Computed values

compound; symmetry; method; result
ZrRh2In2; P-3m1; r²SCAN; "distance between the nearest rhodium and indium atoms 2.73 Å; distance between the nearest zirconium and rhodium atoms 2.73 Å"
RbYBe2Br8; R-3; r2SCAN+rVV10; "distance between the nearest beryllium and bromine atoms 2.09 Å; distance between the nearest yttrium and bromine atoms 2.80 Å; distance between the nearest rubidium and bromine atoms 3.76 Å"
LaPaN2Se; I4mm; r²SCAN; "distance between the nearest protactinium and nitrogen atoms 2.19 Å; distance between the nearest lanthanum and nitrogen atoms 2.43 Å; distance between the nearest lanthanum and selenium atoms 3.40 Å"
LaNpCl6; P-6; r2SCAN+U; "distance between the nearest neptunium and chlorine atoms 2.93 Å; distance between the nearest lanthanum and chlorine atoms 2.95 Å"
Y2AuIn3; Pmm2; r²SCAN; "distance between the nearest gold and indium atoms 2.73 Å; shortest In–In distance 2.82 Å; distance between the nearest yttrium and indium atoms 3.21 Å; distance between the nearest yttrium and gold atoms 3.22 Å"
Sc2PdAg; P4/mmm; r²SCAN; "distance between the nearest scandium and palladium atoms 2.86 Å; distance between the nearest scandium and silver atoms 2.95 Å"
ordered AgI0.75Br0.25; I-42m; r2SCAN+rVV10; "distance between the nearest silver and bromine atoms 2.71 Å; distance between the nearest silver and iodine atoms 2.81 Å"
AgMg2WO6; P21/c; r²SCAN; "distance between the nearest tungsten and oxygen atoms 1.88 Å; distance between the nearest silver and oxygen atoms 2.00 Å; distance between the nearest magnesium and oxygen atoms 2.03 Å"
MgNi3As2; C2/m; r²SCAN; "distance between the nearest nickel and arsenic atoms 2.25 Å; distance between the nearest magnesium and nickel atoms 2.78 Å; distance between the nearest magnesium and arsenic atoms 2.79 Å"
ordered K0.5Na0.5SH; C2/m; r2SCAN+rVV10; "distance between the nearest hydrogen and sulfur atoms 1.35 Å; distance between the nearest sodium and sulfur atoms 2.98 Å; distance between the nearest potassium and sulfur atoms 3.19 Å"
CaAl; Pmmn; r²SCAN; "shortest Al–Al distance 2.73 Å; distance between the nearest calcium and aluminum atoms 3.16 Å"
La3Sb2Se; P-3m1; r2SCAN+rVV10; "distance between the nearest lanthanum and selenium atoms 3.14 Å; distance between the nearest lanthanum and antimony atoms 3.20 Å"
Cs2GeI4; I4/mmm; r2SCAN+rVV10; "distance between the nearest germanium and iodine atoms 2.91 Å; distance between the nearest cesium and iodine atoms 3.79 Å"
Mg3Pd12Ag; P4/mmm; r²SCAN; "distance between the nearest magnesium and palladium atoms 2.77 Å; shortest Pd–Pd distance 2.77 Å; distance between the nearest palladium and silver atoms 2.78 Å"
TbAl4; Imma; r²SCAN; "shortest Al–Al distance 2.62 Å; distance between the nearest terbium and aluminum atoms 3.07 Å"
Ti4Ni15Pd; P4/mmm; r²SCAN; "distance between the nearest titanium and nickel atoms 2.48 Å; distance between the nearest nickel and palladium atoms 2.53 Å"